Calculated properties

formula & case & theory & remark & result \\
\hline
a-Ta$_{2}$O$_{5}$ (4.7 OH/nm²) & reaction [C4H9S]* + Hf(NMe2)4 → NMe2* + [C4H9S]Hf(NMe2)3 (Hf(NMe2)4 = tetrakis(dimethylamido)hafnium) at a full inhibitor layer of butanethiol (bound by BuSH + OH* → C4H9S* + H2O; 3.1 per nm²), 1.27 nm² cell, gas at 10 Pa & transition-state theory on ωB97M-V//r2SCAN+rVV10 & not checked against measurements; no saddle was found; one patch of a glass that a learned potential made; the products lie above the transition state; the slab has a lower form; with estimated vibrations & decadic logarithm of the reaction probability per incident molecule at 250 °C -0.3 \\
WOF$_{4}$ + N$_{2}$H$_{4}$ → WO(NH$_{2}$NH)F$_{3}$ + HF (gas-phase protonolysis) & - & transition-state theory with Eckart tunneling on ωB97M-V//ωB97X-D3(BJ) & this method missed its lab check on rates & log10 of the ratio of reaction rate to collision rate at 100 °C in the high-pressure limit -6.8; log10 of the ratio of reaction rate to collision rate at 200 °C in the high-pressure limit -6.5; log10 of the ratio of reaction rate to collision rate at 300 °C in the high-pressure limit -6.3; log10 of the ratio of reaction rate to collision rate at 400 °C in the high-pressure limit -6.2 \\